substitutional Ag on the Al site at the Σ3 (112)[1-10] symmetric tilt grain boundary of CsCl-type NiAl, most stable site, one solute atom per 0.80 nm² by r²SCAN => nearest Al neighbor distance of the Ag solute 2.50 Å, nearest Ni neighbor distance of the Ag solute 2.57 Å, net atomic charge of the Ag solute (Bader) -0.63 e, V_Voronoi of the Ag solute 13.2 Å3